orthorhombic Hf0.5Zr0.5O2 thin film between (111)-oriented TiN electrodes, with 5.6 additional oxygen atoms per square nanometer, O atom (bonded to 1 Al at 1.78 Å, 1 Hf at 2.10 Å and 1 Zr at 2.22 Å; bonded to the added Al; 3.7 Å into the orthorhombic Hf0.5Zr0.5O2 from the electrode's outer plane that the polarization points away from) at Al on Zr's site (3.1 Å into the orthorhombic Hf0.5Zr0.5O2 from the electrode's outer plane that the polarization points away from) in a stack / PBEsol ΔSCF on r2SCAN geometries (remark: atoms' shifts narrowly missed their lab check; one small model of the interface; the oxide has a head-to-head domain wall; the shift's zero is unsure by a few tenths of an eV) / oxygen 1s binding-energy shift relative to the mean line of defect-free orthorhombic Hf0.5Zr0.5O2 atoms 3 to 5.5 Å from the metal -0.37 eV / initial-state part of the O 1s shift (relative to the mean line 3 to 5.5 Å from the metal in the orthorhombic Hf0.5Zr0.5O2 without the defect) -0.68 eV / final-state (screening) part of the O 1s shift (relative to the mean line 3 to 5.5 Å from the metal in the orthorhombic Hf0.5Zr0.5O2 without the defect) 0.31 eV
amorphous In2O3, O atom (neighbours In at 2.09 Å (which has 6 O), In at 2.12 Å (6 O), In at 2.19 Å (5 O); 3.82 Å from the defect) at interstitial H (charge -1; as H on metal; nearest metals In at 1.9 Å, In at 2.1 Å, In at 2.9 Å, In at 3.3 Å and In at 3.4 Å) / r2SCAN ΔSCF (remark: not checked against measurements; a learned potential made the glass; usually not the lowest form at this charge; without the cell's charged background, about 0.2 eV higher per unit of positive charge) / oxygen 1s core-level binding energy minus its mean value in the film without defects -0.68 eV
adsorbate-free Co (0001) facet, O atom (in CO; bonded to C) of the adsorbed product of the step Mo(CO)6 → Mo(CO)5* + CO*, coverage 1.19 per nm² / r2SCAN ΔSCF on r2SCAN+rVV10 geometries (remark: not checked against measurements; the product may have lower forms) / O 1s XPS chemical shift (work function of the adsorbate-free surface added) from O bound to C in gas-phase molybdenum hexacarbonyl -4.04 eV / initial-state part of the O 1s shift (relative to O bonded to C in gaseous hexacarbonylmolybdenum, after adding the adsorbate-free surface's work function) -0.99 eV / final-state (screening) part of the O 1s shift (relative to O bonded to C in gaseous hexacarbonylmolybdenum, after adding the adsorbate-free surface's work function) -3.05 eV
amorphous SiO2 capped with amorphous Hf0.5Zr0.5O2, O atom (bonded to 3 Zr at 2.00 to 2.22 Å; 2.2 Å from the defect's centre; 5.2 Å into the amorphous Hf0.5Zr0.5O2 from the interface) at an O vacancy (charge -2; 5.6 Å into the amorphous Hf0.5Zr0.5O2 from the interface) in a stack / r2SCAN ΔSCF on HSE06 geometries (remark: atoms' shifts narrowly missed their lab check; one small model of the interface; includes a wider rearrangement of the stack) / ΔEB(O 1s) referenced to the average line position inside the a-Hf0.5Zr0.5O2 layer without the defect -0.60 eV
a-InZnO (In:Zn = 2:1), O atom (neighbours Zn at 2.03 Å (which has 4 O), In at 2.17 Å (5 O), In at 2.18 Å (5 O), In at 2.31 Å (5 O)), defect-free, quenched sample 4 / r2SCAN ΔSCF (remark: not checked against measurements; a learned potential made the glass) / oxygen 1s core-level binding energy minus its mean value in the film without defects 0.55 eV
amorphous SiO2 capped with amorphous ZrO2, O atom (bonded to 2 Si at 1.65 to 1.66 Å and 1 Zr at 2.37 Å; 3.6 Å from the defect's centre; 0.7 Å into the amorphous SiO2 from the interface) at interstitial H (charge +1; 0.9 Å into the amorphous ZrO2 from the interface) in a stack / HSE06 ΔSCF (remark: atoms' shifts narrowly missed their lab check; one small model of the interface; includes a wider rearrangement of the stack; includes this model's interface dipole) / ΔEB(O 1s) referenced to the average line position inside the a-ZrO2 layer without the defect 2.39 eV
α-quartz SiO2(0001) with a geminal silanol surface concentration of 9.7 × 10¹⁴ cm⁻², O atom (in a molecule with no bond to the surface; bonded to H and C; accepting an H bond from O, donating an H bond to O) of intact adsorbed iPrOH, coverage 0.70 per nm² / r2SCAN ΔSCF on r2SCAN+rVV10 geometries (remark: not checked against measurements) / core-level O 1s binding-energy shift relative to O bonded to H and C in gaseous iPrOH -0.28 eV / initial-state part of the O 1s shift (relative to O bonded to H and C in gaseous iPrOH) 0.89 eV / final-state (screening) part of the O 1s shift (relative to O bonded to H and C in gaseous iPrOH) -1.17 eV
a-GaZnO (Ga:Zn = 1:5), O atom (neighbours Zn at 1.82 Å (which has 4 O), Zn at 1.88 Å (4 O), Zn at 1.92 Å (4 O); 3.14 Å from the defect) at an O vacancy holding one H (charge +1; as H on metal; the missing O was bonded to 4 Zn; nearest metals Zn at 1.8 Å, Zn at 1.9 Å, Zn at 2.6 Å, Zn at 2.7 Å and Zn at 3.1 Å) / r2SCAN ΔSCF (remark: not checked against measurements; a learned potential made the glass; without the cell's charged background, about 0.2 eV higher per unit of positive charge) / oxygen 1s core-level binding energy minus its mean value in the film without defects -0.63 eV
α-Al2O3 (0001) (hydroxylated, bridging OH: 15.3 nm⁻²), surface O atom (bonded to H and 2 Al, and to Zr of the adsorbate; level with the adsorbate-free surface's top heavy atom) beside the adsorbed product of the step O-H* + O-ZrCl3* → (O)2ZrCl2* + HCl (earlier: ZrCl4 binds at O-H and loses Cl as HCl), coverage 0.73 per nm² / r2SCAN ΔSCF on r2SCAN+rVV10 geometries (remark: its lab check passed, but had no case like this; the product may have lower forms) / O 1s core-level shift with respect to the substrate line 2.11 eV / initial-state contribution to the O 1s core-level shift relative to the substrate peak 1.66 eV / O 1s final-state shift vs. the substrate line 0.45 eV
clean TiN(100) surface, O atom (bonded to C, and to Ti of the surface; one of 2 alike) of intact adsorbed RuCpEt(CO)2, coverage 0.86 per nm² / RPBE ΔSCF on r2SCAN+rVV10 geometries (remark: not checked against measurements) / core-level O 1s binding-energy shift (relative to O bonded to C in gaseous RuCpEt(CO)2, after adding the adsorbate-free surface's work function) -3.96 eV
La-doped HfO2/SiO2 on Si(001), O atom (bonded to 2 Si at 1.64 to 1.65 Å with an angle of 141°; 2.0 Å from the defect's centre; at the Si/SiO2 interface at the channel's lower face) at a Si dangling bond (backed by two Si and one O) with added F (charge 0; 0.2 Å into the amorphous SiO2 from the Si/SiO2 interface at the channel's lower face) in a stack / r2SCAN ΔSCF on HSE06 geometries (remark: atoms' shifts narrowly missed their lab check; one small model of the interface) / O 1s BE shift vs. the mean BE inside defect-free a-SiO2 on the channel's top surface -1.07 eV
amorphous In-Ga-Zn-O (In:Ga:Zn = 1:4:1), O atom (neighbours Ga at 1.85 Å (which has 3 O), Ga at 1.89 Å (4 O), Ga at 1.90 Å (5 O); 2.15 Å from the defect) at an O vacancy holding one H (charge +1; as H on metal; the missing O was bonded to 3 Ga; nearest metals Ga at 1.7 Å, Ga at 1.9 Å, Ga at 2.4 Å, Ga at 3.6 Å and Ga at 3.8 Å) / LAK ΔSCF on r2SCAN geometries (remark: not checked against measurements; a learned potential made the glass; without the cell's charged background, about 0.2 eV higher per unit of positive charge) / oxygen 1s core-level binding energy minus its mean value in the film without defects 0.51 eV
a-InZnO (In:Zn = 1:1), O atom (of a hydroxyl; neighbours In at 2.20 Å (which has 6 O), In at 2.22 Å (6 O), In at 2.37 Å (6 O); H at 1.020 Å; 1.02 Å from the defect) at interstitial H (charge -1; as a hydroxyl; nearest metals In at 2.5 Å, In at 2.5 Å, In at 2.7 Å, Zn at 2.8 Å and In at 2.9 Å) / LAK ΔSCF on r2SCAN geometries (remark: a learned potential made the glass; it may ionize in a larger cell; metals trap two of the electrons, and in HSE06 such forms are almost never as stable as charge +1; without the cell's charged background, about 0.2 eV higher per unit of positive charge) / oxygen 1s core-level binding energy minus its mean value in the film without defects 1.02 eV
adsorbate-free Ir (111) facet, O atom (bonded to 3 Ir of the surface) of the adsorbed product of the step OMe* → O* + CH3* (earlier: OMe is adsorbed alone), coverage 0.98 per nm² / RPBE ΔSCF on r2SCAN+rVV10 geometries (remark: not checked against measurements; the product may have lower forms) / core-level O 1s binding-energy shift (relative to O bonded to H and C in gaseous MeOH, after adding the adsorbate-free surface's work function) -3.47 eV
amorphous In-Zn oxide (In:Zn = 1:2), O atom (of a hydroxyl; neighbours In at 2.22 Å (which has 6 O), In at 2.23 Å (6 O); H at 0.968 Å; 0.97 Å from the defect) at interstitial H (charge -1; as a hydroxyl; nearest metals In at 2.5 Å, In at 2.6 Å, In at 2.8 Å, In at 2.9 Å and In at 3.3 Å) / LAK ΔSCF on r2SCAN geometries (remark: a learned potential made the glass; metals trap two of the electrons, and in HSE06 such forms are almost never as stable as charge +1; includes a lasting rearrangement of the glass; without the cell's charged background, about 0.2 eV higher per unit of positive charge) / oxygen 1s core-level binding energy minus its mean value in the film without defects 1.65 eV
amorphous Al2O3 capped with amorphous ZrO2, O atom (bonded to 2 Al at 1.72 to 1.76 Å with an angle of 139°; 5.2 Å from the defect's centre; 5.5 Å into the amorphous Al2O3 from the interface) at an O vacancy (charge 0; 3.0 Å into the amorphous Al2O3 from the interface) in a stack / PBEsol ΔSCF on HSE06 geometries (remark: atoms' shifts narrowly missed their lab check; one small model of the interface) / O 1s CLS vs. the same atom with the defect absent 0.42 eV / O 1s initial-state shift referenced to the same atom without the defect 0.44 eV / final-state contribution to the O 1s core-level shift relative to the same atom without the defect -0.02 eV
TiN(001)/m-ZrO2(010)/TiN(001) stack with 5.5 extra O atoms per nm², O atom (bonded to 1 Mg at 2.06 Å and 3 Zr at 2.10 to 2.30 Å; bonded to the added Mg; 4.4 Å into the monoclinic ZrO2(010) from the electrode's outer plane) at Mg on Zr's site (3.2 Å into the monoclinic ZrO2(010) from the electrode's outer plane) in a stack / LAK ΔSCF on r2SCAN geometries (remark: atoms' shifts narrowly missed their lab check; one small model of the interface; includes a wider rearrangement of the stack) / O 1s CLS vs. the same atom with the defect absent -0.16 eV
amorphous InGa3Zn2O8 capped with amorphous Al2O3, O atom (bonded to 1 Al at 1.81 Å, 1 Ga at 1.82 Å and 1 In at 2.24 Å; 1.9 Å from the defect's centre; 0.6 Å into the amorphous InGa3Zn2O8 from the interface) at an O vacancy (charge +2; 0.2 Å into the amorphous InGa3Zn2O8 from the interface) in a stack / r2SCAN ΔSCF on HSE06 geometries (remark: atoms' shifts narrowly missed their lab check; one small model of the interface; includes a wider rearrangement of the stack) / ΔEB(O 1s) referenced to the average line position inside the a-InGa3Zn2O8 layer without the defect 0.60 eV
SiO2 on the polar faces of GaN, O atom (bonded to 3 Ga at 1.96 to 2.03 Å; 0.1 Å from the defect's centre; 1.3 Å into the GaN from the interface at the Ga face (0001) of GaN) at an N vacancy (charge +1; 1.3 Å into the GaN from the interface at the Ga face (0001) of GaN) in a stack / HSE06 ΔSCF (remark: atoms' shifts narrowly missed their lab check; one small model of the interface; atoms move off their sites) / O 1s CLS vs. the same atom with the defect absent 1.77 eV
hydroxylated monoclinic ZrO2(-111), with 4.5 bridging OH per nm², O atom (bonded to C, and to Zr of the surface; one of 2 alike) of intact adsorbed CO2, coverage 0.75 per nm² / PBEsol ΔSCF on r2SCAN+rVV10 geometries (remark: not checked against measurements; a bond of the surface opens) / O 1s BE shift (reference: O attached to C in CO2 vapor) -4.84 eV
amorphous In-Ga-Zn-O (In:Ga:Zn = 2:3:1), O atom (neighbours Zn at 1.93 Å (which has 4 O), Ga at 2.01 Å (5 O), Ga at 2.09 Å (5 O), In at 2.16 Å (5 O); 2.53 Å from the defect) at an O vacancy holding one H (charge +1; as H on metal; the missing O was bonded to 2 In, 1 Ga and 1 Zn; nearest metals Ga at 2.1 Å, In at 2.2 Å, Zn at 2.3 Å, In at 2.9 Å and Ga at 3.5 Å) / LAK ΔSCF on r2SCAN geometries (remark: not checked against measurements; a learned potential made the glass; without the cell's charged background, about 0.2 eV higher per unit of positive charge) / oxygen 1s core-level binding energy minus its mean value in the film without defects 0.29 eV
a-InGaO (In:Ga = 1:2), O atom (neighbours Ga at 1.89 Å (which has 6 O), In at 2.06 Å (5 O), In at 2.11 Å (5 O)), defect-free, quenched sample 3 / HSE06 ΔSCF on r2SCAN geometries (remark: not checked against measurements; a learned potential made the glass) / oxygen 1s core-level binding energy minus its mean value in the film without defects -0.45 eV
amorphous In-Ga-Zn-O (In:Ga:Zn = 2:1:2), O atom (neighbours Ga at 1.84 Å (which has 4 O), Zn at 2.00 Å (4 O), Zn at 2.07 Å (3 O), Zn at 2.28 Å (4 O); 2.63 Å from the defect) at interstitial H (charge -1; as H on metal; nearest metals Zn at 1.7 Å, Zn at 1.7 Å, In at 3.2 Å, In at 3.2 Å and Zn at 3.5 Å) / r2SCAN ΔSCF (remark: not checked against measurements; a learned potential made the glass; usually not the lowest form at this charge; without the cell's charged background, about 0.2 eV higher per unit of positive charge) / oxygen 1s core-level binding energy minus its mean value in the film without defects -0.40 eV
a-GaZnO (Ga:Zn = 2:1), O atom (neighbours Ga at 1.87 Å (which has 4 O), Ga at 1.87 Å (4 O), Zn at 1.92 Å (4 O); 3.9 Å from the defect) at an O vacancy (charge 0; the missing O was bonded to 3 Ga; nearest metals Ga at 1.4 Å, Ga at 2.2 Å, Ga at 2.8 Å, Zn at 3.3 Å and Ga at 3.3 Å) / LAK ΔSCF on r2SCAN geometries (remark: not checked against measurements; a learned potential made the glass) / oxygen 1s core-level binding energy minus its mean value in the film without defects 0.70 eV
a-InGaO (In:Ga = 3:1), O atom (neighbours In at 2.07 Å (which has 6 O), In at 2.10 Å (4 O), In at 2.11 Å (5 O); 2.62 Å from the defect) at an O vacancy holding one H (charge -1; as H on metal; the missing O was bonded to 4 In; nearest metals In at 1.7 Å, In at 2.3 Å, In at 2.4 Å, In at 2.7 Å and In at 3.2 Å) / LAK ΔSCF on r2SCAN geometries (remark: not checked against measurements; a learned potential made the glass; it may ionize in a larger cell; metals trap two of the electrons, and in HSE06 such forms are almost never as stable as charge +1; without the cell's charged background, about 0.2 eV higher per unit of positive charge) / oxygen 1s core-level binding energy minus its mean value in the film without defects -0.75 eV
amorphous In3GaZn2O8 capped with amorphous Al2O3, O atom (bonded to 2 Al at 1.84 to 2.01 Å and 2 In at 2.06 to 2.29 Å; 4.4 Å from the defect's centre; 0.6 Å into the amorphous In3GaZn2O8 from the interface) at an O vacancy (charge +2; 1.2 Å into the amorphous Al2O3 from the interface) in a stack / HSE06 ΔSCF (remark: atoms' shifts narrowly missed their lab check; one small model of the interface; includes a wider rearrangement of the stack) / O 1s CLS vs. the same atom with the defect absent 1.29 eV
hydroxylated hexagonal La2O3(0001), with 10.0 OH per nm², surface O atom (bonded to H and 2 La; 0.2 Å above the adsorbate-free surface's top heavy atom) beside reacted F2 (split into 2 × F (on La)), coverage 0.83 per nm² / PBEsol ΔSCF on r2SCAN+rVV10 geometries (remark: its lab check passed, but had no case like this; one of several forms of this termination; the surface is metastable, as it has a lower form; the substrate's O line converged slowly; other products may be lower; a little less sure, as it converged slowly) / O 1s core-level shift with respect to the substrate line 1.97 eV
TiO2(101) (anatase, clean surface), O atom (bonded to H and C; donating an H bond to O) of intact adsorbed hexafluoroacetylacetone (enol), coverage 0.86 per nm² / HSE06 ΔSCF on r2SCAN+rVV10 geometries (remark: not checked against measurements; at best metastable, as a reacted form is lower) / core-level O 1s binding-energy shift relative to O bonded to H and C in gaseous Hhfac -2.07 eV
amorphous SiO2 capacitor with Mo(110) electrodes and 1.8 excess O atoms per nm², O atom (bonded to 2 Si at 1.65 Å with an angle of 123°; 2.9 Å from the defect's centre; 3.3 Å into the amorphous SiO2 from the electrode's outer plane) at C on O's site (1.4 Å outside the electrode's outer plane) in a stack / LAK ΔSCF on r2SCAN geometries (remark: atoms' shifts narrowly missed their lab check; one small model of the interface; the stack has a lower, rebuilt form; the shift's zero is unsure by a few tenths of an eV) / O 1s XPS chemical shift from the mean binding energy 3–5.5 Å from the metal electrode in defect-free amorphous SiO2 -0.79 eV
indium gallium zinc oxide (InGaZnO4) (P2/m), Sb_Ga, Ga and Zn ordered in rows, charge 0, atom: O with 1 Sb at 2.02 Å, 2 Zn at 2.02 Å and 1 Ga at 2.30 Å, 2.0 Å from the defect / PBEsol ΔSCF on r2SCAN geometries (remark: such values missed their lab check) / O 1s XPS chemical shift vs. the equivalent site in the defect-free crystal 0.02 eV / O 1s BE shift referenced to the mean over O sites in the pristine host 0.12 eV
amorphous In-Ga-Zn oxide (In:Ga:Zn = 3:2:1), O atom (neighbours Ga at 1.89 Å (which has 4 O), In at 2.22 Å (6 O), Zn at 2.25 Å (5 O), In at 2.46 Å (6 O), In at 2.54 Å (4 O); 3.01 Å from the defect) at an O vacancy (charge 0; the missing O was bonded to 1 In, 1 Ga and 1 Zn; nearest metals In at 1.8 Å, Ga at 2.5 Å, Zn at 2.6 Å, Zn at 2.7 Å and In at 3.3 Å) / HSE06 ΔSCF on r2SCAN geometries (remark: not checked against measurements; a learned potential made the glass; it may ionize in a larger cell) / oxygen 1s core-level binding energy minus its mean value in the film without defects -0.42 eV
wurtzite aluminium nitride, nearest-neighbor Y_Al–O_N pair, charge -1, atom: O with 3 Al at 1.76 to 1.93 Å and 1 Y at 2.18 Å, part of the defect / r2SCAN ΔSCF (remark: such values missed their lab check) / ΔEB(O 1s) relative to O_N (q = +1) -3.15 eV / initial-state component of the O 1s XPS chemical shift, referenced to oxygen substituting for nitrogen in the +1 charge state -3.25 eV / O 1s XPS shift due to final-state effects (referenced to oxygen substituting for nitrogen in the +1 charge state) 0.10 eV